Crystal, Symmetry, System, Theory, Remark, Result
TiN, Fm-3m, "A step (close-packed, with a square microfacet) on the Ti-ended (111) surface, single-height step on vicinal (335) with 9.5 Å wide terraces, no reconstruction, PBEsol lowest-energy edge at midpoint chemical potentials, minimum coordination number 3 at N, 1.3 extra N atoms per repeat unit with respect to the bulk and terraces", RPBE on rescaled PBEsol geometries, the same calculation in r2SCAN+rVV10 missed its lab check; the unreconstructed terrace may be unstable against steps, step-edge formation energy per repeat (Δμ at the centre of the window between the elemental limits) -697 meV; step energy per unit length at chemical potentials midway between the pure-element limits -230.2 meV/Å; step formation energy per period in the Ti-rich limit (μ_Ti of pure Ti) 1349 meV; step formation energy per period in the N-rich limit (μ_N of pure N) -2743 meV
W, Im-3m, "step along [01-1] (that of faces tilted towards (111)) on the (211) surface, non-reconstructed (855) vicinal slab, 1 ML step height, 11.8 Å terrace width", r2SCAN+rVV10 on rescaled PBEsol geometries, "this method missed its lab check; not converged with the slab's thickness or the k-mesh; run without spin, though a magnetic state lies lower; depends on the convention for the terraces' area, here their perpendicular projection", step energy per repeat unit along the edge 478 meV; ledge energy per unit length 106.7 meV/Å